Calculated properties

When an O atom (in C6H15O6Si; bonded to H and O; accepting an H bond from O, donating an H bond to O) of the adsorbed product of the step O-Si(OEt)3* + O3 → O-Si(OEt)2(OCHMe-OOOH)* (earlier: Si(OEt)4 binds at O-H and loses OEt as EtOH) on α-cristobalite SiO2(101) with 4.9 Q³ silanols/nm² (adsorbate coverage of 0.61 per nm²) is calculated with r2SCAN on r2SCAN+rVV10 geometries (remark: the product may have lower forms; less sure, as electrons probably drifted into a level that the hole pulls down), the Bader charge of O with the core hole (hole charge included) is -0.42 e and the adsorbate Bader electron gain in the core-hole state (overstates charge transfer) is 0.08.
We ran rev-vdW-DF2 on Ir(cyclo-CCH2CH2CHCHCH2CH2CH)* → Ir* + cyclo-CCH2CH2CHCHCH2CH2CH* on Ir(100) (remark: this method puts whole depositions too far uphill) and found that its reaction energy at infinite separation of the adsorbed species is 0.47 eV.
We ran r2SCAN+rVV10 on the reaction Si-Si + CH3OH → Si-OCH3 + H-Si of one molecule with one Si-Si bond in a-Si:H with 10 at.% H (H12Si108 model) (at one 2.38 Å bond picked as typical, with the attacked Si bonded to 4 Si, and the leaving Si to 4 Si at angles of 96°, 110° and 131° to the bond, with the molecule beside it, before it reacts) (remark: a learned potential made the glass) and found that its internuclear distance r(Si–Si), attacked atom to leaving atom is 2.37 Å, its Si–O_mol distance at the attacked Si is 7.97 Å, its r(O_mol···H_transferred) is 0.97 Å and its distance between the leaving-group silicon and the transferring hydrogen is 7.14 Å.
When the homogeneous gas reaction MoOCl3 + BCl3 → Mo(BCl2O)Cl4 (addition route) is calculated with ωB97X-D3(BJ), the transition-state entropy at 298 K and 1 bar (relative to the separated reactants, doublet path, step 2 of 2) is -188.3 J/(mol K) and the zero-point contribution to the transition-state enthalpy (relative to the separated reactants, doublet path, step 2 of 2) is 2.8 kJ/mol.
When the removal of one surface atom as Ag(g) on O-covered Ag(100) at a coverage of 9.0 O atoms/nm², starting from the clean surface (lateral cell area of 1.33 nm²) is calculated with RPBE//r2SCAN+rVV10 (remark: not checked against measurements; a rebuilt layer, which a real surface needn't reach; an upper bound), the lowest removal energy found among the sites, with any ligands supplied by the surface is 2.17 eV.
When a wurtzite-phase Al0.67Sc0.33N(0001) layer between two platinum (111) contacts held at the same potential (8 cation planes thick, ordered alloy with zigzag chains of the rarer cation, fcc Pt strained to fit the film, abrupt single-domain model, polarized from bottom to top, with one added N atom in the layer of cation plane 5 from the bottom, one per 55 Å², neutral cell) is calculated with r2SCAN+rVV10 (remark: not checked against measurements), the relaxed nearest-neighbor N–Sc distance for the added N is 2.16 Å, the distance from the added N to the nearest N (after relaxation) is 1.42 Å and the relaxed nearest-neighbor N–Al distance for the added N is 1.86 Å.
When the reaction SiH2Cl2* → SiH2Cl* + Cl* on Si-terminated MnP-type RhSi(011) (axes b < a < c) precovered with 4.4 CH2CHCH2 per nm² (simulation cell of 1.58 nm² in the surface plane) is calculated with r2SCAN+rVV10//rev-vdW-DF2 (remark: the same calculation in rev-vdW-DF2 missed its lab check on clean surfaces' barriers; the layer rearranges into a higher form than its reference, and a lower one may exist; the barrier may be too high, as the path starts above the reactants' lowest state), the E_a of the reverse step, with the products adsorbed apart as the reference is 2.70 eV.
When an O atom (bonded to 3 Ga; 3.65 Å from the defect) at interstitial H (charge +1; as a hydroxyl; nearest metals Ga at 2.4 Å, Ga at 2.5 Å, In at 2.5 Å, Ga at 2.7 Å and Ga at 3.3 Å) in amorphous InGaO_x (In/Ga = 1/5) is calculated with r2SCAN (remark: such values missed their lab check; a learned potential made the glass), the nuclear quadrupole coupling constant C_Q of ¹⁷O is 4.89 MHz and the asymmetry η_Q of the quadrupole coupling tensor is 0.30.
When gaseous AlCl3(NCMe) (name: (acetonitrile)trichloroaluminium) is calculated with binary-encounter-Bethe (BEB) theory on G0W0 levels//ωB97X-D3(BJ) (remark: not checked against measurements), the total electron-impact ionization cross section at 100 eV is 18.6 Å², the total electron-impact ionization cross section at 200 eV is 14.4 Å², the total electron-impact ionization cross section at 500 eV is 8.24 Å² and the total electron-impact ionization cross section at 1000 eV is 4.94 Å².
We ran r2SCAN on HfO2:Al (Pca2₁, 12.5% cation-site substitution, 3.12% of O sites vacant for charge balance) (Hf28Al4O62 SQS supercell, one configuration, matched to the polar phase's (001) plane at 0% biaxial strain, own lowest-energy orientation) (remark: not checked against measurements) and found that its shortest axis of the pseudocubic unit cell is 4.982 Å, its second-longest pseudocubic lattice parameter is 5.047 Å and its largest of the three pseudocubic cell lengths is 5.278 Å.
We ran harmonic transition-state theory on r2SCAN+rVV10//rev-vdW-DF2 on cleavage of AlH(CH3)2* into Al(CH3)2* + H* on an Al3Ti(110) slab terminated by Al and pre-covered by 3.6 N(CH3)2 per nm² (simulation cell of 1.4 nm² in the surface plane) (remark: the same calculation in rev-vdW-DF2 missed its lab check on clean surfaces' barriers; the layer rearranges into a higher form than its reference, and a lower one may exist; any barrier to entering the layer is left out; only an estimate, as no saddle converged) and found that its log10 of the reactive sticking coefficient at 300 °C, neglecting site blocking by the layer is 0.0.
We ran optB88-vdW//rev-vdW-DF2 on the surface reaction AlI3* + CuCl* → AlClI3* + Cu* on an Al/Cu-terminated θ-CuAl2(101) slab (remark: this method puts whole depositions too far uphill) and found that its reaction energy at infinite separation of the adsorbed species is 0.42 eV.